{"formula": "CuPt2Hf", "sg": "P4/mmm", "xc": "HSE06 hybrid DFT", "remark": "without LO-TO splitting", "top zone-centre optical mode [cm-1]": 177}
{"formula": "InZnTi2", "sg": "P4/mmm", "xc": "r2SCAN meta-GGA", "calculated electronic band gap [eV]": 0.00}
{"formula": "NbMoRu", "sg": "P4/nmm", "xc": "HSE06 hybrid DFT", "mean atomic volume [Å3/atom]": 15.7}
{"formula": "Sn2ZnMgAs4", "sg": "Pc", "xc": "HSE06 hybrid DFT", "E_f [eV per atom]": -0.32}
{"formula": "ZnPtAl5", "sg": "P4/mmm", "xc": "r2SCAN meta-GGA", "mass density [g/cm³]": 5.666, "average nearest-neighbor distance [Å]": 2.621, "lattice parameter a [Å]": 4.115, "cell length c [Å]": 6.843, "avg. NN distance at the Zn site (12 neighbors) [Å]": 2.850}
{"formula": "Zn7MgO8", "sg": "P3m1", "case": "under biaxial strain of +1.5% in the (0001) plane", "xc": "r2SCAN meta-GGA", "strain-induced change in total energy [meV/atom]": 3.548, "direction-averaged in-plane stress σip (positive for tension) [GPa]": 3.161}
{"formula": "HfAu2Cl2Br4", "sg": "C2/m", "case": "in the unit cell of Tl2HfCl2Br4", "xc": "rSCAN", "calculated electronic band gap [eV]": 1.43}
{"formula": "CaCo3SnGe", "sg": "P-6m2", "xc": "PET-OMat-S (machine-learned potential)", "B0 [GPa]": 108}
{"formula": "Zr5VC6", "sg": "P-3m1", "case": "on the lattice of Ta5VC6", "xc": "rVV10", "electronic DOS in a window of about ±0.4 eV centered on the Fermi energy [states/eV per atom]": 0.256}
{"formula": "KScO2", "sg": "P4/nmm", "xc": "DFT (PBEsol)", "remark": "without LO-TO splitting", "top zone-centre optical mode [cm-1]": 769}
{"formula": "WC-type molybdenum monocarbide", "case": "under biaxial strain of +2% in the (0001) plane", "xc": "HSE06 hybrid DFT", "lowest q = 0 optical phonon frequency ν_opt (minus sign if imaginary) [cm-1]": 519.9}
{"formula": "AlSc3N4", "sg": "Pm-3m", "xc": "HSE06 hybrid DFT", "lattice parameter a [Å]": 4.411, "mass density [g/cm³]": 4.217, "average nearest-neighbor distance [Å]": 2.205, "min. Al–1NN distance [Å]": 2.205, "longest Al–X distance (X = first-shell neighbor) [Å]": 2.205}
{"formula": "Sn4SeS5", "sg": "Pm", "xc": "r2SCAN+rVV10", "mass density [g/cm³]": 5.026, "average nearest-neighbor distance [Å]": 2.653, "lattice parameter a [Å]": 6.713, "lattice constant b [Å]": 3.874, "cell length c [Å]": 9.340, "∠(a, c) of the conventional cell [deg]": 103.8}
{"formula": "SnAl4Pt", "sg": "P4/mmm", "xc": "r2SCAN meta-GGA", "E_f [eV per atom]": -0.42}
{"formula": "Y2BiO2", "sg": "I4/mmm", "measured": "a = 3.873, c = 13.236 Å (ThCr2Si2 type, polycrystal, nominal O content x = 1.1, reductive, powder XRD Rietveld)", "xc": "r2SCAN meta-GGA", "lattice parameter a [Å]": 3.869, "cell length c [Å]": 13.49, "mass density [g/cm³]": 6.888, "average nearest-neighbor distance [Å]": 2.491}
{"formula": "AlTiSiN", "sg": "P63mc", "xc": "r2SCAN meta-GGA", "mean atomic volume [Å3/atom]": 12.0}